Simulation summary

LDA predicts that Y2ScCu2AgO6 [C2] (remark: doubtful: it includes the strain energy of another functional's geometry) has an alloy formation enthalpy from the C2/m parent compounds Y$_2$ScCu$_3$O$_6$ and Y$_2$ScAg$_3$O$_6$ of 12.92 meV atom⁻¹.